Computed values

## double perovskite OsCrCa2O6
r²SCAN results
energy of formation: -2.44 eV/atom

## rhombohedral AlCo4Mn2Si (R-3m, No. 166)
r²SCAN results
energy of formation: -0.44 eV/atom

## rhombohedral TiSiOF6 (R3c, No. 161)
r2SCAN+rVV10 results
energy of formation: -3.46 eV/atom

## Rb4Ti2NH2OF15 (P1)
r²SCAN results
energy of formation: -2.85 eV/atom

## triclinic BeSr2Ba2O5 (P-1, No. 2)
r²SCAN results
energy of formation: -2.87 eV/atom

## BaSnNbN3 (Pna21)
r2SCAN+rVV10 results
energy of formation: -0.95 eV/atom

## orthorhombic VGa3O6 (Pbca, No. 61)
r2SCAN+U results
energy of formation: -2.23 eV/atom

## monoclinic SbAs3 (C2/m, No. 12)
r2SCAN+rVV10 results
energy of formation: 0.03 eV/atom